First-principles data

crystal	symmetry	case	measured	theory	remark	result
zinc-blende titanium(IV) carbide	-	-	TiC (Fm-3m): shear modulus = 186 GPa (single crystal, 298 K, carbon-deficient, C/Ti 0.91); TiC (fcc, Fm-3m): Young's modulus = 470 GPa	WC	-	G_H 34.51 GPa; Young's modulus E in the Hill approximation 97.12 GPa; stiffness matrix element C11 196.1 GPa; stiffness matrix element C12 163.6 GPa; stiffness matrix element C44 56.80 GPa
V4CN3	Cmmm	-	-	MACE-MPA-0 (machine-learned potential)	-	atomic volume 9 Å³ per atom
monoclinic Ga6P2AsSb3	Pm	under biaxial strain of -2.4% in the (001) plane, other dimensions fixed	-	PET-MAD-S 1.6 (machine-learned potential)	-	ΔE vs. the undeformed cell 13.65 meV per atom; ⟨σ_∥⟩ (tension positive) -3.888 GPa
Cd5S3Se2	I-4m2	-	-	PET-OMat-S (machine-learned potential)	-	stiffness matrix element C44 24.12 GPa; ν_VRH 0.347; speed of sound (longitudinal, polycrystalline) 3.830 km/s; transverse sound velocity v_t of the polycrystalline aggregate 1.852 km/s; elastic-constant Debye temperature T_D 205.1 K
rhombohedral ordered SnS0.5Se0.5	R-3m	keeping the Pb2SSe lattice	-	PET-OMat-S (machine-learned potential)	without LO-TO splitting	ω_max(Γ) 157 cm-1
orthorhombic Sn2SbNbO6	Amm2	-	-	LDA+U	-	conduction-band effective mass 0.41 mₑ
cubic MnPtSb	P-43m	-	-	DFT (LDA)	doubtful: it includes the strain energy of another functional's geometry	E_f 0.2 eV per atom
tetragonal TiS2 (titanium disulphide)	I-42d	pressure: 1.5 GPa	-	GFN1-xTB (tight binding)	doubtful: it relaxed to a cell whose proportions differ from the given one's by over 8%	harmonic mean of the directional hole effective masses 2.565 mₑ
tetragonal ordered Ta0.5Nb0.5Se4	P422	under biaxial strain of -0.75% in the (001) plane	-	DFT-PBE	-	(001) out-of-plane strain 0.155 %
rhombohedral PbCdSSe	R3m	-	-	DFT-PBE	-	unit-cell edge length a 4.240 Å; c lattice constant 22.85 Å; theoretical density 6.030 g/cc; mean NN distance 2.654 Å
tetragonal SrZnSi3	I4mm	-	-	WC	-	density of states within about 0.2 eV of the Fermi energy 0.316 states/eV per atom
monoclinic Ti2V2Si3Pd	Pm	uniaxial strain ε = -1% along [001]	-	DFT-r2SCAN	-	atomic volume 15 Å³ per atom
trigonal Ba2SrSn3O9	P-3m1	-	-	DFT-PBE	-	E_f -2.2 eV per atom
zinc-blende cadmium monosulfide	F-43m	-	CdS (P63mc): electron mass = 0.2 m_e (300 K)	DFT-PBE	-	conduction-band effective mass 0.12 mₑ
LiPb	P4/mmm	-	-	DFT-r2SCAN	-	calculated E_g 0.0 eV
3R-CuRhO2	-	-	-	PET-OMAD-S (machine-learned potential)	-	lowest zone-center optical phonon frequency (negative if imaginary) 127.6 cm-1